{"compound": "Rb2CaMgSb2", "space_group": "P-4m2", "method": "DFT-PBEsol", "remark": "doubtful", "hole mass (harmonic mean over directions) [m_e]": 0.814}